Computed values

## Mg2Ir5GaB2 (space group P4/mbm), Ga and Mg on each other's sites, charge: 0
r²SCAN results
formation energy of a close antisite pair: 1.79 eV

## monoclinic DyI₃O₉ (space group P2₁/c), interstitial O (Oᵢ)
HSE results
remark: 4f levels left out
(2+/3+) CTL above the VBM: 0.19 eV
(2+/3+) CTL below the CBM: 4.72 eV
(+/2+) CTL above the VBM: 1.35 eV
(+/2+) CTL below the CBM: 3.55 eV
(0/+) CTL above the VBM: 1.38 eV
(0/+) CTL below the CBM: 3.52 eV

## thortveitite-type In₂O₇Si₂, N replacing O (N(O)), crystallographic position 8j, x/a = 0.23, y/b = 0.16, z/c = 0.22
r²SCAN with HSE06 band edges results
remark: further charges may be stable
full width at half maximum of the emission band at room temperature for hole capture at charge -1: 0.71 eV

## Gd2Si0.25Ge0.75O5 (space group P21/c), random alloy
r²SCAN results
formation energy: -3.21 eV/atom

## monoclinic Na₂CrO₄·4H₂O (space group P2₁/c), (001) surface plane, terminated by H over a half-occupied layer of Na and O, from the bulk band edges
r²SCAN results
electron affinity: 3.56 eV

## orthorhombic As₄Ba₂Sr (space group Fdd2), (100) surface plane, terminated by As over As and Ba₂Sr, from the bulk band edges
HSE results
ionization potential (IP): 3.56 eV

## orthorhombic BaIn₂Se₄ (space group Fddd), vacancy on the Ba sublattice (V(Ba)), Wyckoff site 8b, x = 0.12, y = 0.12, z = 0.62
r²SCAN+rVV10 with HSE06 band edges results
no. of unpaired electrons for defect charge +2: 0.00
no. of unpaired electrons for defect charge 0: 0.00
no. of unpaired electrons for defect charge -1: 1
no. of unpaired electrons for defect charge -2: 0.00

## kesterite BeCu₂Se₄Sn, Cu-on-Be antisite (Cu(Be))
HSE results
(−/0) CTL above the VBM: 0.41 eV
(−/0) CTL below the CBM: 0.79 eV

## Nb2RuPtSn2 (space group I-42d), (101) surface, ending in NbSn over Pt, NbSn and Ru, from the bulk band edges
r²SCAN results
electron affinity: 3.94 eV

## m-HfO₂, La replacing Hf paired with the F interstitial (La(Hf)–Fᵢ)
r²SCAN results
metastable (2−/−) CTL above the VBM: 0.89 eV

## monoclinic BiO₃Sr, Cl replacing O (Cl(O)), 4e (0.34, 0.04, 0.24), μ_i from equilibrium with the host's decomposition phases
r²SCAN with HSE06 band edges results
remark: further charges may be stable
formation energy at the VBM for charge state +1: 1.92 eV
formation energy at the VBM for charge state -1: 3.70 eV

## tetragonal La₃O₂Sn (space group I4/mmm), (110) surface plane, terminated by a half-occupied layer of La over LaSnO₂
r²SCAN results
outward relaxation of surface La atoms relative to the slab center: -0.42 Å

## Ta2N (space group P-31m), (0001) surface, ending in half a plane of N over 3 Ta
r²SCAN results
directionally averaged tensile surface stress: 1.4 N/m

## rhombohedral Cu₄P₁₀Sn (space group R3m), S replacing P (S(P)), 9b position, fractional coordinates 0.16, 0.84, 0.83, optimal growth conditions for forming the defect
r²SCAN with HSE06 band edges results
formation energy ΔE_f with the Fermi level at the center of the bandgap: 0.58 eV

## tetragonal Ag₂BeS₄Si (space group I4̄), H interstitial (Hᵢ), in the growth limit that most favours this defect
r²SCAN with HSE06 band edges results
formation energy at the VBM for charge state +1: 0.30 eV
formation energy at the VBM for charge state 0: 2.71 eV
formation energy at the VBM for charge state -1: 3.94 eV

## orthorhombic As₃Ga₅Se₃ (space group Pmm2), interstitial As (Asᵢ), in the growth limit that most favours this defect
r²SCAN+rVV10 with HSE06 band edges results
remark: further charges may be stable
formation energy ΔE_f with the Fermi level at the center of the bandgap: 2.30 eV

## orthorhombic BMn₃ (space group Cmcm), (010) surface plane, terminated by Mn over 2 Mn
r²SCAN results
m_loc of the uppermost Mn sites: 3.52 Bohr magnetons

## Cu₂CdSnTe₂S₂ (space group I4̄2m), random substitutional alloy
HSE results
bandgap calculated with spin–orbit coupling (SOC): 0.72 eV
computed band gap bowing parameter: 0.50 eV
bowing parameter b (with SOC): 0.25 eV

## Ca5(AsO4)3F (space group P-1), (100) surface, ending in half a plane of Ca over 2 O, O and Ca3As3O4F
r²SCAN results
directionally averaged tensile surface stress: 0.7 N/m

## orthorhombic S₃SnSr (space group Pnma), vacancy on the Sn sublattice (V(Sn))
r²SCAN with HSE06 band edges results
no. of unpaired electrons for defect charge +3: 1
no. of unpaired electrons for defect charge +2: 0.00
no. of unpaired electrons for defect charge 0: 0.00
no. of unpaired electrons for defect charge -2: 0.00

## monoclinic AlBaNbO₅ (space group C2/c), vacancy on the O sublattice (V(O)), site (0.2, 0.43, 0.9), multiplicity 8, Wyckoff letter f
r²SCAN with HSE06 band edges results
remark: further charges may be stable
ZPL (h⁺ capture at q = +1): 3.71 eV
lattice relaxation energy for hole capture by the +1 charge state: 1.05 eV
mean energy of the phonons coupled to hole capture by a centre of charge +1: 80 meV
lower-bound Huang-Rhys factor for capture of a hole by the defect with charge +1: 13.3
classical energy barrier for hole capture by multiphonon emission at charge +1: 1.67 eV
peak emission energy E_em for hole capture at charge +1 (if radiative): 2.65 eV

## trigonal OTi₃ (space group P3̄1c), (112̄2) surface plane, terminated by 3 Ti over 2 O
r²SCAN results
outward relaxation of surface Ti atoms relative to the slab center: -0.09 Å

## monoclinic In₃S₆Y (space group P2₁/m), vacancy on the In sublattice (V(In)), 2e site at (0.6, 0.25, 0.17), most favorable growth conditions for the defect
r²SCAN with HSE06 band edges results
remark: further charges may be stable
formation energy ΔE_f with the Fermi level at the center of the bandgap: 1.60 eV

## zinc-blende GaP, interstitial Pd (Pdᵢ) diffusion, q=0
r²SCAN results
3D migration barrier: 0.40 eV